At the PBEsol level, YCo2Ge2 in I4/mmm (+3% biaxial strain in the (001) plane, other dimensions held) shows a DOS within ~0.2 eV of EF of 0.864 states/eV per atom, a strain energy per atom of 25.14 meV atom⁻¹ and an average in-plane normal stress (+ tensile, − compressive) of 8.116 GPa.
According to TM, trigonal BaSi2 in P-3m1 has a DOS within ~0.2 eV of EF of 0.404 states/eV per atom and an average band velocity magnitude at EF of 5.794 10⁵ m/s.
According to SG4, PdAg7 in Fm-3m (on the lattice of PdZn7) has a DOS within ~0.2 eV of EF of 0.237 states/eV per atom.
At the r2SCAN+D3(BJ) level, Y2CuO2 in I4/mmm (on the lattice of Y2AuO2) shows a DOS within ~0.2 eV of EF of 0.195 states/eV per atom.